First-principles data

Cd1 Hg1 Mg1 Te4 Zn1 [Pm, No. 6] / PBEsol (remark: doubtful) / mean high-frequency relative permittivity 9.225 / n_avg (long-wavelength limit, mean over directions) 3.037